{"formula": "SiMe3(NMe2) adsorbed on bare Si(100), with buckled dimers (p(2×2))", "case": "coverage 0.85 per nm², intact", "xc": "ωB97M-V//r2SCAN+rVV10", "remark": "the same calculation in r2SCAN+rVV10 missed its lab check", "adsorbate binding energy Eb (more negative = stronger binding) [eV]": -1.92}
{"formula": "Ru(PhEt)(chd) adsorbed on Ru(0001) precovered with 5.0 H per nm²", "case": "1.59 nm² cell, PhEt: ethylbenzene, chd: 1,3-cyclohexadiene", "xc": "r2SCAN+rVV10//rev-vdW-DF2", "remark": "the same calculation in rev-vdW-DF2 missed its lab check on clean surfaces; the search may have missed a lower arrangement of the layer", "adsorption energy ΔE_ads (exothermic negative) [eV]": -2.30, "ΔE_ads relative to the clean surface (positive = weaker adsorption) [eV]": 0.09}
{"formula": "Se(SiMe3)2 adsorbed on α-cristobalite SiO2(101) with 4.9 single silanols per nm²", "case": "intact molecule, surface coverage 0.61 nm^-2", "xc": "HSE06-D3//r2SCAN+rVV10", "remark": "the same calculation in r2SCAN+rVV10 missed its lab check", "adsorbate binding energy Eb (more negative = stronger binding) [eV]": -0.97}
{"formula": "Si₃H₈ on the Si-terminated IrSi(011) surface (axes b < a < c)", "xc": "optB88-vdW//rev-vdW-DF2", "remark": "the same calculation in rev-vdW-DF2 missed its lab check; some starts fell apart, so it may be short-lived", "adsorption energy ΔE_ads (exothermic negative) [eV]": -0.63, "formation energy referenced to gas-phase SiH₄ and H₂ [eV]": -0.43}
{"formula": "NO adsorbed on bare RuAl(110)", "case": "coverage 1.00 per nm², intact", "xc": "rev-vdW-DF2", "remark": "the same calculation in r2SCAN+rVV10 missed its lab check; at best metastable, as a reacted form is lower in r2SCAN+rVV10", "adsorbate binding energy Eb (more negative = stronger binding) [eV]": -2.86}
{"formula": "WOCl₄ adsorbed at the bare (100) facet of TiN", "case": "intact molecule, surface coverage 0.86 nm^-2", "xc": "rev-vdW-DF2", "remark": "the same calculation in r2SCAN+rVV10 missed its lab check", "adsorbate binding energy Eb (more negative = stronger binding) [eV]": -4.44}
{"formula": "O₂(ads) on O-precovered Rh(111) with an O areal density of 6.0 × 10^14 cm⁻²", "case": "slab area 1.01 × 10⁻¹⁴ cm² per cell", "xc": "rev-vdW-DF2", "remark": "this method missed its lab check on clean surfaces", "adsorption energy ΔE_ads (exothermic negative) [eV]": -1.35}
{"formula": "TiCl₄ over fluorinated rutile TiO₂(110) bearing F at 5.2 nm⁻² in terminal and 5.2 nm⁻² in bridging sites", "case": "intact molecule, surface coverage 0.87 nm^-2", "xc": "HSE06-D3//r2SCAN+rVV10", "remark": "not checked against measurements; depends on the slab's thickness; the surface is metastable, as it has a lower form", "adsorbate binding energy Eb (more negative = stronger binding) [eV]": -0.54}
{"formula": "V(NMe2)4 adsorbed on hydroxylated α-Al2O3(0001), with 15.3 bridging OH per nm²", "case": "coverage 0.73 per nm², intact", "xc": "rev-vdW-DF2//r2SCAN+rVV10", "remark": "not checked against measurements", "adsorbate binding energy Eb (more negative = stronger binding) [eV]": -0.66}
{"formula": "surface-bound NO on aluminum-terminated Al₃Ta(110)", "xc": "rev-vdW-DF2", "remark": "this method missed its lab check", "adsorption energy ΔE_ads (exothermic negative) [eV]": -2.57, "formation energy relative to NH₃(g), H₂O(g) and H₂(g) [eV]": 1.64}
{"formula": "SiCl₂ adsorbate on the silicon-terminated (111) face of CoSi₂ already covered by 16.1 additional silicon atoms per square nanometer", "case": "slab area 1.12 × 10⁻¹⁴ cm² per cell", "xc": "rev-vdW-DF2", "remark": "this method missed its lab check on clean surfaces", "adsorption energy ΔE_ads (exothermic negative) [eV]": -1.71, "ΔE_ads relative to the clean surface (positive = weaker adsorption) [eV]": 0.55}
{"formula": "GaCl3 adsorbed on hydroxylated bixbyite In2O3(111), with 3.4 bridging OH per nm²", "case": "coverage 0.56 per nm², intact", "xc": "r2SCAN+rVV10", "remark": "not checked against measurements; counts from the monomer, though the vapour can be largely dimers", "adsorbate binding energy Eb (more negative = stronger binding) [eV]": -2.78}